Computed values

According to HSE06 ΔSCF on r²SCAN+rVV10 geometries, a B atom (bonded to 3 Cl, and to Ge of the surface) of intact adsorbed BCl3 on bare Ge(100), with buckled dimers (p(2×2)) (coverage 0.78 per nm²) (remark: its lab check passed, but had no case like this; partly dissociated, with a bond stretched by over 18%; at best metastable, as a reacted form is lower; less sure, as electrons probably drifted into a level that the hole pulls down) has a binding energy Eb of the boron 1s level with respect to the vacuum level of the surface without adsorbates (calibrated to one measured line) of 196.12 eV. According to RPBE ΔSCF on r²SCAN+rVV10 geometries, a B atom (bonded to 3 C, and to Si and Ni of the surface) of intact adsorbed BMe3 on clean (010)-oriented NiSi surface (Pnma convention, b shorter than a and c) (coverage 0.89 per nm²) (remark: its lab check passed, but had no case like this; the thin slab distorts; the surface is metastable, as it has a lower form) has an EB(B 1s) (EF = 0, calibrated to one experimental line) of 189.53 eV.